Simulation summary

According to r2SCAN, a Bi-on-Se substitution (site 1 of 4) in Cd3Mg3Se4Te2 [P3m1] (substituted fraction x = 1/16) (remark: doubtful: the moment doesn't fit the electron count, so bands are partly filled on this k-mesh) has a total spin magnetic moment of the cell of 0.778 μ_B and a largest atomic spin magnetic moment of 0.237 μ_B.

According to HSE06, a Sn-on-P substitution in RbPS3 [Immm] (substituted fraction x = 1/8) (remark: doubtful) has a total spin magnetic moment of the cell of 1 μ_B.

According to r2SCAN+rVV10, a Cl-on-F substitution in AlMnTlF6 [P312] (substituted fraction x = 1/18) has a total spin magnetic moment of the cell of 15 μ_B and a largest atomic spin magnetic moment of 4.417 μ_B.

According to PBEsol, Bi substituting for Se (next to 1 Y) in Ba2YInSe5 [P21] (1 in 20) has a total spin magnetic moment of the cell of 1 μ_B and a largest atomic spin magnetic moment of 0.373 μ_B.

At the r2SCAN level, a H-on-O substitution in scheelite-type MoSrO4 (dopant: H, 6.25%) shows a total spin magnetic moment of the cell of 1 μ_B.

At the PBEsol level, a vanadium-on-Ca substitution in SnCa2O4 [Pbam] (substituted fraction x = 1/8) shows a total spin magnetic moment of the cell of 2.938 μ_B and a largest atomic spin magnetic moment of 2.149 μ_B.

At the Hartree-Fock level, a Zn-on-Au substitution in AuKRbAs [Ama2] (substituted fraction x = 1/8) (remark: doubtful: the k-mesh, or the interpolation on it, may be too coarse) shows a total spin magnetic moment of the cell of 1 μ_B and a largest atomic spin magnetic moment of 0.074 μ_B.

According to PBEsol, a neutral vacancy on the Bi sublattice (site 2 of 3) in TiFe3Bi3PbO12 [P1] (supercell of 40 atoms) (remark: not the ground state) has a total spin magnetic moment of the cell of 27 μ_B and a largest atomic spin magnetic moment of 3.581 μ_B.

At the LDA level, an In-on-Sn substitution in SnGeSi10 [Pmm2] (substituted fraction x = 1/4) (remark: doubtful) shows a total spin magnetic moment of the cell of 0.209 μ_B and a largest atomic spin magnetic moment of 0.040 μ_B.

At the rev-vdW-DF2 level, a Ni-on-Co substitution (next to 8 Co and 4 Pd) in Pd3Co5 [I4/mmm] (dopant: Ni, 5%) (remark: doubtful: differences from other cells or methods may come from unequal k-meshes, smearings or other settings) shows a total spin magnetic moment of the cell of 37.84 μ_B.

At the HSE06 level, a Si-on-Ga substitution (2-fold site) in Ga5Fe [I4/mcm] (substituted fraction x = 1/20) (remark: doubtful) shows a total spin magnetic moment of the cell of 8.398 μ_B.

According to vdW-DF-C09, a neutral vacancy on the Cu sublattice in TiCu2Li2S4 [I-42m] (supercell of 36 atoms) (remark: doubtful) has a total spin magnetic moment of the cell of 0.182 μ_B and a largest atomic spin magnetic moment of 0.024 μ_B.

According to PBEsol+SOC, a Ti-on-Co substitution in B20 CoSi [P213] (substituted fraction x = 1/16) (remark: doubtful: the moment doesn't fit the electron count, so bands are partly filled on this k-mesh) has a total spin magnetic moment of the cell of 2.173 μ_B, a largest atomic spin magnetic moment of 0.481 μ_B and a maximum magnitude of the site-projected orbital moment of 0.006 μ_B.

At the r2SCAN level, Ti substituting for Hg in Cu2HgSiS4 [Pmn21] (1 in 4) shows a total spin magnetic moment of the cell of 1.997 μ_B and a largest atomic spin magnetic moment of 1.505 μ_B.

According to HSE06, an In-on-Te substitution in Rb2TeCl6 [I4/m] (substituted fraction x = 1/4) has a total spin magnetic moment of the cell of 1 μ_B and a largest atomic spin magnetic moment of 0.085 μ_B.

According to LDA+U, a Bi-on-Pt substitution in Pt2CuCa7O12 [C2] (substituted fraction x = 1/4) has a total spin magnetic moment of the cell of 1 μ_B and a largest atomic spin magnetic moment of 0.571 μ_B.

According to PBEsol, a W-on-Ge substitution in β-NaFeO2-type ZnGeN2 (substituted fraction x = 1/8) has a total spin magnetic moment of the cell of 1.926 μ_B and a largest atomic spin magnetic moment of 0.780 μ_B.

At the r2SCAN level, a neutral vacancy on the Al sublattice (site 2 of 5) in Al5GaN5P [Cm] (supercell of 36 atoms) shows a total spin magnetic moment of the cell of 1 μ_B and a largest atomic spin magnetic moment of 0.268 μ_B.

At the LDA level, neutral interstitial Li in Zr3GeO8 [I-42m] (supercell of 24 atoms) (remark: doubtful: the moment doesn't fit the electron count, so bands are partly filled on this k-mesh) shows a total spin magnetic moment of the cell of 0.767 μ_B and a largest atomic spin magnetic moment of 0.183 μ_B.

According to r2SCAN, Cr substituting for Cd in stannite Cu2CdSiTe4 [I-42m] (1 in 4) has a total spin magnetic moment of the cell of 4 μ_B and a largest atomic spin magnetic moment of 3.898 μ_B.

At the r2SCAN level, a K-on-Gd substitution in TaGdO4 [P2/c] (substituted fraction x = 1/4) shows a total spin magnetic moment of the cell of 19 μ_B and a largest atomic spin magnetic moment of 6.747 μ_B.

At the r2SCAN level, a Ti-on-Bi substitution in InBiCu2Se4 [I-42m] (substituted fraction x = 1/4) shows a total spin magnetic moment of the cell of 1 μ_B and a largest atomic spin magnetic moment of 0.891 μ_B.

According to MS-B86bl, a neutral Te-on-Cr antisite in CrCsTe2 [R3m] (supercell of 28 atoms) has a total spin magnetic moment of the cell of 19 μ_B and a largest atomic spin magnetic moment of 3.331 μ_B.

According to mTASK, a neutral Ti-on-Li antisite in TiBaLi2O4 [I-42m] (supercell of 32 atoms) has a total spin magnetic moment of the cell of 1 μ_B and a largest atomic spin magnetic moment of 0.325 μ_B.